DFT results

TiSnS4, sheet | PBE | lattice constant a: 3.558 Å | b lattice parameter: 6.305 Å | mean nearest-neighbour (NN) spacing: 2.486 Å | z_max − z_min of the atomic positions: 2.901 Å | avg. distance from Ti to its 6 NNs: 2.470 Å
Cd6S5Se [P3m1, trigonal], Ag_Cd (site 3 of 6), Ag doping level: 4.17% | PBEsol | lattice constant a: 4.141 Å | unit cell dimension c: 20.38 Å | average bond length at the dopant site (4 nearest neighbors): 2.506 Å | relative change in mean atomic volume: -0.517 %
zinc-blende gallium phosphide [F-43m, cubic], Zn_Ga, 1 in every 16 substituted | PBE | lattice constant a: 5.499 Å | average bond length at the dopant site (4 nearest neighbors): 2.369 Å | relative change in mean atomic volume: -0.228 %
LiAg7 [Fm-3m] | LDA | lattice constant a: 7.960 Å